[r²SCAN+D3(BJ)] antifluorite sodium oxide, +3% shear strain between [001] and [110] (remark: doubtful): hole conductivity effective mass (directional harmonic mean) = 1.821 m_e